Simulation summary

formula, space group, system, functional, remark, result
Bi2MgS6, No. 12, -, GGA-PBEsol, without LO-TO splitting, highest Γ-point phonon frequency 509 cm-1
SnInPd2, No. 123, in the unit cell of Pd2InAl, r²SCAN, doubtful, average band velocity magnitude at EF 8.400 10⁵ m/s; unscreened plasma frequency along c 6.782 eV